Computed values

At the r2SCAN level, Pt₅S₄ [#14] shows a Fermi-level DOS including spin-orbit effects of 0.31 per eV per atom and an atomization energy per atom with SOC of 4.56 eV/atom.

According to r2SCAN, La₂Mg₄IrPt [#38] has a Fermi-level DOS including spin-orbit effects of 0.58 per eV per atom and an atomization energy per atom with SOC of 3.87 eV/atom.

At the r2SCAN level, La₃FeSn₃ [#12] shows a Fermi-level DOS including spin-orbit effects of 0.47 per eV per atom.

According to r2SCAN, Ag5Zn2Sn [Immm] has a Fermi-level DOS including spin-orbit effects of 0.28 per eV per atom.

At the r2SCAN+rVV10 level, Y₆Bi₂AsTe₃ [#12] shows a Fermi-level DOS including spin-orbit effects of 0.35 per eV per atom.

According to r2SCAN, Sc2WRu5Si2 [P4/mbm] has a Fermi-level DOS including spin-orbit effects of 0.10 per eV per atom and an atomization energy per atom with SOC of 6.19 eV/atom.

According to r2SCAN, HfCoCuIn [#216] has a Fermi-level DOS including spin-orbit effects of 0.32 per eV per atom.

According to r2SCAN+rVV10, HgSn₂Bi₂ [#12] has a Fermi-level DOS including spin-orbit effects of 0.45 per eV per atom.

At the r2SCAN+rVV10 level, Y6Sb2PTe3 [C2/m] shows a Fermi-level DOS including spin-orbit effects of 0.32 per eV per atom.

At the r2SCAN level, Y₂Ir₅AlB₂ [#127] shows a Fermi-level DOS including spin-orbit effects of 0.17 per eV per atom and an atomization energy per atom with SOC of 6.46 eV/atom.

According to r2SCAN, Sr2AuGa [P21/m] has a Fermi-level DOS including spin-orbit effects of 0.63 per eV per atom.

According to r2SCAN, UFeAs2 [P4/nmm] has a Fermi-level DOS including spin-orbit effects of 0.21 per eV per atom.

According to r2SCAN, SrPuNi2P2 [P-3m1] has a Fermi-level DOS including spin-orbit effects of 0.97 per eV per atom.

According to r2SCAN, ZrZnSb₂ [#38] has a Fermi-level DOS including spin-orbit effects of 0.52 per eV per atom.

According to r2SCAN, TaCoGa5 [P4/mmm] has a Fermi-level DOS including spin-orbit effects of 0.36 per eV per atom.

According to r2SCAN, CaScAu₂ [#123] has a Fermi-level DOS including spin-orbit effects of 0.53 per eV per atom.

At the r2SCAN+rVV10 level, NiTeSe [#8] shows a Fermi-level DOS including spin-orbit effects of 0.43 per eV per atom.

According to r2SCAN, ZrTa₂Fe₃ [#123] has a Fermi-level DOS including spin-orbit effects of 0.49 per eV per atom and an atomization energy per atom with SOC of 5.80 eV/atom.

At the r2SCAN level, LaHfGa [#129] shows a Fermi-level DOS including spin-orbit effects of 0.82 per eV per atom.

According to r2SCAN, Hf3Ti4Bi2 [C2/m] has a Fermi-level DOS including spin-orbit effects of 0.69 per eV per atom.

According to r2SCAN, TlNiUS₃ [#63] has a Fermi-level DOS including spin-orbit effects of 0.28 per eV per atom.

According to r2SCAN, BaRh₆Sb₄ [#187] has a Fermi-level DOS including spin-orbit effects of 0.56 per eV per atom.

According to r2SCAN+rVV10, In2USnTe4 [P2/m] has a Fermi-level DOS including spin-orbit effects of 0.44 per eV per atom.

According to r2SCAN, TaNi₅Cu₂ [#139] has a Fermi-level DOS including spin-orbit effects of 0.49 per eV per atom and an atomization energy per atom with SOC of 4.92 eV/atom.